First-principles data

Within LAK on r2SCAN geometries, a Zn atom (bonded to 5 O at 1.94 to 2.29 Å) in low-density amorphous structure of InGaZnO₄ at 5.53 grams per cubic centimetre (melt-quench model no. 1, without defects) (remark: such values missed their lab check; a learned potential made the glass; the sign means little, as η is near 1) is found to have a ⁶⁷Zn NQCC (C_Q) of 15.3 MHz.
A C atom (bonded to 2 H, O and C) of intact adsorbed EtOH on bare Si(100), with buckled dimers (p(2×2)) (coverage 0.85 per nm²) was studied in PBEsol ΔSCF on r2SCAN+rVV10 geometries (remark: not checked against measurements; less sure, as electrons probably drifted into a level that the hole pulls down), where its core-level C 1s binding-energy shift (relative to C bonded to 2 H, O and C in gaseous EtOH) equals -0.20 eV.
Within r2SCAN meta-GGA, tetragonal HfO₂ (P42/nmc) whose cation sites are 3.12% La and 3.12% Sc and whose O sites are 1.56% vacant for charge compensation (0 GPa, Hf₃₀LaScO₆₃ quasirandom supercell, single configuration) (remark: the same calculation in r2SCAN+rVV10 missed its lab check; the tetragonal cell is distorted, and is tetragonal only on average) is found to have an energy difference from the polar Pca2_1 phase, E − E(Pca2_1) of 33.4 meV per formula unit.
Within r2SCAN meta-GGA, a-In₂O₃ with interstitial H (charge state q = -1, hydroxyl with r(O–In) = 2.17, 2.33, 2.43 Å and r(H···O) = 1.67 Å to the next O) (remark: a learned potential made the glass; this method's wavenumbers just missed their lab check) is found to have a harmonic ν(O-H) of 3125 cm⁻¹, a d(O–H) of 0.995 Å and a net charge on H by Bader partitioning of 0.61 e.
Within ωB97M-V//r2SCAN+rVV10, O adatom on OH/H-terminated Ge(100)-(2×1) (one of each per dimer, all OH on the same side of the row) (at an adsorbate coverage of 0.78 per square nanometre) (remark: not checked against measurements; a bond of the surface opens) is found to have a ΔE_ads (negative means binding) of -5.54 eV and an adsorption energy referenced to half a gas-phase O₂ molecule of -2.86 eV.
Within PBE0-D3(BJ)//ωB97X-D3(BJ), the gas-phase dissociative ionization e⁻ + WOF4(NHMe2) → WOF4⁺ + HNMe2 + 2 e⁻ (remark: not checked against measurements) is found to have a thermochemical threshold Eth(0 K) of 13.85 eV.
Carbon in an interstitial position in monoclinic hafnia (charge +3, spin 1/2, about C1 symmetry, nucleus: O with 1 C at 1.35 Å and 3 Hf at 2.23 to 2.41 Å, 1.35 Å from the atom with the most spin) was studied in HSE06 hybrid DFT (remark: this charge is never the stable one), where its p-orbital spin population in the atom's PAW sphere equals 0.065 electrons.
Within scalar-relativistic r2SCAN, the Ti + Xe system (two neutral atoms in free space) (in the lowest electronic state located) is found to have a HOMO energy at 2 Å of -2.79 eV, a HOMO energy at 2.2 Å of -2.75 eV, a HOMO energy at 2.4 Å of -2.73 eV, a HOMO energy at 2.6 Å of -2.72 eV, a HOMO energy at 2.8 Å of -2.72 eV and a HOMO energy at 3 Å of -2.72 eV.